Q: What does r2SCAN+rVV10 give for PtHf2S5 [P1]?
A: The volume is 21.2 Å³/atom.

Q: What does r2SCAN give for tetragonal Li$_{2}$MgNiO$_{4}$ [I4/mmm, No. 139]?
A: The net moment is 0.00 μB/atom.

Task: estimate the r2SCAN result for tetragonal MnRuCu$_{3}$As [P4/nmm, No. 129] (remark: the magnetic order is undecided).
Answer: largest atomic moment 3.83 μB, magnetisation 0.58 T, size of the spin polarisation at Fermi level 1 % and lead of parallel spins over the best other order 0.0 meV per magnetic atom

Q: What does GW (G₀W₀@HSE06) give for triclinic Sc$_{2}$Ge$_{2}$NF$_{13}$ [P$\bar{1}$, No. 2] (start: HSE06)?
A: The computed band gap is 5.44 eV.

Task: estimate the r2SCAN result for monoclinic Cu$_{3}$IrO$_{5}$ [P2/m, No. 10].
Answer: density 7.87 g/cm³, energy above competing phases 50 meV/atom, cohesive energy 4.45 eV/atom and states at Fermi level 0.18 per eV per atom

Task: estimate the r2SCAN+rVV10 result for monoclinic Bi$_{2}$CuInO$_{6}$ [P2/c, No. 13].
Answer: energy of formation -1.27 eV/atom

Q: What does r2SCAN give for orthorhombic TiSi$_{3}$ [Pmma, No. 51]?
A: The volume is 15.6 Å³/atom.

Task: estimate the PET-MAD, harmonic, on a structure that the potential relaxed and DFT didn't result for trigonal SnIrTeSe$_{6}$ [P$\bar{3}$1c, No. 163].
Answer: lowest optical phonon at Γ (negative if imaginary) by a learned potential 22 cm⁻¹, highest phonon at Γ without the LO shift by a learned potential 210 cm⁻¹, lowest phonon among the waves that double the cell (negative if imaginary) by a learned potential 16 cm⁻¹, most imaginary phonon (negative, or 0 if there is none) by a learned potential 0 cm⁻¹, top of the phonon spectrum by a learned potential 210 cm⁻¹ and mean phonon frequency by a learned potential 132 cm⁻¹

Q: What does r2SCAN+rVV10 give for orthorhombic antimony trisulfide (Sb$_{2}$S$_{3}$) [Pmmn, No. 59] (no spin)?
A: The computed least direct gap is 1.30 eV.
When Sb2S3 (Pnma) is measured, the smallest direct gap is 1.72 eV (single crystal, direct, optical absorption).

Q: What does r2SCAN+rVV10 give for tetragonal Cu$_{4}$O$_{3}$ [I4$_{1}$/amd, No. 141]?
A: The net moment is 0.00 μB/atom.

Task: estimate the r2SCAN+U+rVV10 result for tetragonal molybdenum oxytrichloride (MoOCl$_{3}$) [P$\bar{4}$2$_{1}$m, No. 113].
Answer: bulk modulus 17 GPa

Q: What does r2SCAN give for NiInC [P-3m1]?
A: The energy of formation is -0.07 eV/atom.

Q: What does r2SCAN+rVV10 give for monoclinic Sr$_{3}$ZrSe$_{5}$ [C2/m, No. 12]?
A: The net moment is 0.00 μB/atom.

Task: estimate the r2SCAN+DMFT at 600 K result for tetragonal NaCu$_{2}$ScF$_{8}$ [I422, No. 97] (double counting: following, bands: r2scan, kelvin: 600).
Answer: magnetic ions' share of the states at the poorer edge of the gap by DMFT, taken as 0 if there is no gap or a wide band sets it 74 %

Task: estimate the r2SCAN+U+rVV10 result for BiNi2AlO6 [P-3c1].
Answer: largest atomic moment 1.68 μB, magnetisation 0.00 T and lead of parallel spins over the best other order -4 meV per magnetic atom

Q: What does r2SCAN give for hexagonal In$_{2}$AlVO$_{6}$ [P$\bar{6}$m2, No. 187]?
A: The energy of formation is -2.36 eV/atom.

Q: What does r2SCAN+rVV10 give for Cd2AlAsS2 [Imm2]?
A: The bulk modulus is 66 GPa.

Q: What does r2SCAN give for orthorhombic IrPtInSb [Pmn2$_{1}$, No. 31]?
A: The energy of formation is -0.40 eV/atom.

Task: estimate the PBEsol result for hexagonal Mn$_{2}$GaN [P6$_{3}$/mmc, No. 194].
Answer: computed band gap 0.17 eV

Q: What does r2SCAN give for monoclinic MnAl$_{3}$Ge [P2$_{1}$, No. 4]?
A: The energy of formation is -0.09 eV/atom.

Task: estimate the r2SCAN result for the (01$\bar{1}$2) rhombohedral V$_{12}$Ni$_{3}$Ga$_{4}$N$_{4}$S surface [R3, No. 146] (no spin).
Answer: surface energy 2.39 J/m2

Task: estimate the r2SCAN result for CsRbSc6In6(NO2)2F40 [P-1].
Answer: bulk modulus 23 GPa

Q: What does r2SCAN+rVV10 give for rhombohedral Y$_{4}$FeAs$_{4}$O [R$\bar{3}$m, No. 166]?
A: The energy of formation is -1.54 eV/atom.

Task: estimate the r2SCAN result for monoclinic Y$_{6}$O$_{8}$(O$_{2}$) [C2/m, No. 12].
Answer: volume 13.4 Å³/atom

Task: estimate the r2SCAN result for the (110) orthorhombic Ca$_{2}$NiSi$_{3}$ surface [Fmmm, No. 69] (no spin).
Answer: work function 3.78 eV

Q: What does r2SCAN give for monoclinic Ca$_{3}$Ag$_{4}$Si$_{3}$ [P2$_{1}$/c, No. 14]?
A: The net moment is 0.00 μB/atom.

Q: What does r2SCAN give for the (211) cubic Ba$_{4}$Be$_{4}$Si$_{19}$ surface [I$\bar{4}$3m, No. 217]?
A: The surface energy is 1.09 J/m2.

Q: What does r2SCAN give for the (10-10) surface of NiAs-type CrTe [P63/mmc]?
A: The surface energy is 0.47 J/m2.

Q: What does r2SCAN+U give for orthorhombic Be$_{4}$MnO$_{5}$ [Pmn2$_{1}$, No. 31]?
A: The volume is 7.8 Å³/atom.

Q: What does r2SCAN+rVV10 give for Hg4Te3S [P-43m]?
A: The volume is 32.3 Å³/atom.

Q: What does r2SCAN give for Pt4Ge5 [P63/mmc]?
A: The computed band gap is 0.00 eV.

Q: What does DD-r2SCANH with spin-orbit coupling give for In2GeTe4 [I-4]?
A: The excess of the least direct gap over the band gap by DD-r2SCANH is 0.51 eV.